Simulation summary

Ge(100)-(2×1), with one H on each dimer atom, band of the N-C stretch of CH2 bonded to C and N (mixed with the N-C stretch of CH3 bonded to N; the lower in wavenumber of 2 such; one mode per cell) at the reacting site after the step Ge-H* + Hf(NEtMe)4 → Ge-Hf(NEtMe)3* + HNEtMe, 1.3 nm² cell | PBEsol (remark: the product may have lower forms) | harm. freq.: 1166 1/cm
adsorbate-free anatase TiO2(101), ordered monolayer of the phosphonic acid C12H24F3O3P (R-PO(OH)2 → RPO3H* + H*, R = 12,12,12-trifluorododecyl, H* on a surface anion), 3.88 molecules per nm², 3 per cell | r²SCAN+rVV10 on rev-vdW-DF2 geometries (remark: this kind of calculation missed its lab check; such changes were mostly too negative; protons moved, so the layer isn't quite the equation's product) | work function shift ΔΦ on coating (vacuum-level step, excluding band bending): -0.39 eV